DFT results

We ran MACE-MPA-0 (machine-learned potential) on AgAlGeSeS3 in P1 and found that its atomic volume is 23.6 Å³ per atom.